YNiC (space group P4<sub>2</sub>/mmc, #131) | DFT-r2SCAN | plasma energy: 3.7 eV | root mean square Fermi speed: 0.46 ×10⁶ m/s | coupling weighted logarithmic mean phonon energy: 25 meV | coupling weighted root mean square phonon energy: 38 meV | lambda times mean square phonon energy: 170 meV² | phonon energy below which half of lambda lies: 22 meV
Mo2C (space group Pbcn) | DFT-r2SCAN | plasma energy (a): 4.9 eV | plasma energy (b): 4.1 eV | plasma energy (c): 5.0 eV
ScNiSi3 (space group Cmmm) | DFT-r2SCAN | plasma energy: 4.2 eV | root mean square Fermi speed: 0.65 ×10⁶ m/s | coupling weighted logarithmic mean phonon energy: 22 meV | coupling weighted root mean square phonon energy: 26 meV | lambda times mean square phonon energy: 280 meV² | phonon energy below which half of lambda lies: 21 meV
Nd<sub>2</sub>Ni<sub>7</sub>P<sub>4</sub> (space group Pmn2<sub>1</sub>, #31) | DFT-PBEsol | plasma energy: 2.0 eV | root mean square Fermi speed: 0.18 ×10⁶ m/s | coupling weighted logarithmic mean phonon energy: 20 meV | coupling weighted root mean square phonon energy: 25 meV | lambda times mean square phonon energy: 200 meV² | phonon energy below which half of lambda lies: 19 meV
S-MgCuAl<sub>2</sub> | DFT-r2SCAN | plasma energy: 6.5 eV | root mean square Fermi speed: 1.01 ×10⁶ m/s | coupling weighted logarithmic mean phonon energy: 24 meV | coupling weighted root mean square phonon energy: 29 meV | lambda times mean square phonon energy: 210 meV² | phonon energy below which half of lambda lies: 29 meV
BaPd<sub>2</sub>P<sub>2</sub> (space group P4/mmm, #123) | DFT-r2SCAN | plasma energy: 4.5 eV | root mean square Fermi speed: 0.90 ×10⁶ m/s | states of both spins at Fermi level: 0.20 per eV per atom | electron phonon coupling lambda: 0.33 | transport electron phonon coupling: 0.31 | phonon energy below which half of the transport coupling lies: 12 meV
HoAgPb (space group P6<sub>3</sub>mc, #186) | DFT-r2SCAN | plasma energy (a): 2.2 eV | plasma energy (c): 1.4 eV
YNi4Al (space group Cmmm) | DFT-r2SCAN | plasma energy: 4.0 eV | root mean square Fermi speed: 0.41 ×10⁶ m/s | states of both spins at Fermi level: 0.49 per eV per atom | electron phonon coupling lambda: 0.18 | transport electron phonon coupling: 0.19 | phonon energy below which half of the transport coupling lies: 18 meV
BaPtSi (space group P2<sub>1</sub>3, #198) | PBEsol with spin–orbit coupling | plasma energy: 2.2 eV | root mean square Fermi speed: 0.44 ×10⁶ m/s | coupling weighted logarithmic mean phonon energy: 15 meV | coupling weighted root mean square phonon energy: 22 meV | lambda times mean square phonon energy: 96 meV² | phonon energy below which half of lambda lies: 13 meV
ZrTa<sub>2</sub>Al<sub>4</sub> (space group I4/mmm, #139) | PBEsol with spin–orbit coupling | plasma energy: 1.8 eV | root mean square Fermi speed: 0.32 ×10⁶ m/s | coupling weighted logarithmic mean phonon energy: 18 meV | coupling weighted root mean square phonon energy: 22 meV | lambda times mean square phonon energy: 69 meV² | phonon energy below which half of lambda lies: 15 meV
GeSbTe<sub>3</sub> (space group R3m, #160) | DFT-r2SCAN | plasma energy: 3.6 eV | root mean square Fermi speed: 0.57 ×10⁶ m/s | states of both spins at Fermi level: 0.48 per eV per atom | electron phonon coupling lambda: 0.55 | transport electron phonon coupling: 0.58 | phonon energy below which half of the transport coupling lies: 7.5 meV
TiAl3-type NbGa<sub>3</sub> | DFT-r2SCAN | plasma energy (a): 2.1 eV | plasma energy (c): 2.2 eV
Fe2IrGa (space group F-43m) | DFT-PBEsol | plasma energy (carriers by spin, majority): 3.7 eV | states at Fermi level (carriers by spin, majority): 0.15 per eV per atom | electron phonon coupling lambda (carriers by spin, majority): 0.13 | transport electron phonon coupling (carriers by spin, majority): 0.13 | plasma energy (carriers by spin, minority): 2.5 eV | states at Fermi level (carriers by spin, minority): 0.41 per eV per atom
InTe-II | PBEsol with spin–orbit coupling | plasma energy: 6.8 eV | root mean square Fermi speed: 1.11 ×10⁶ m/s | coupling weighted logarithmic mean phonon energy: 8.4 meV | coupling weighted root mean square phonon energy: 9.8 meV | lambda times mean square phonon energy: 62 meV² | phonon energy below which half of lambda lies: 10 meV
skutterudite YRu<sub>4</sub>P<sub>12</sub> | DFT-r2SCAN | plasma energy: 1.6 eV | root mean square Fermi speed: 0.22 ×10⁶ m/s | coupling weighted logarithmic mean phonon energy: 24 meV | coupling weighted root mean square phonon energy: 30 meV | lambda times mean square phonon energy: 580 meV² | phonon energy below which half of lambda lies: 23 meV
LaIr<sub>2</sub>GeSi (space group I4mm, #107) | DFT-r2SCAN | plasma energy (a): 3.2 eV | plasma energy (c): 5.4 eV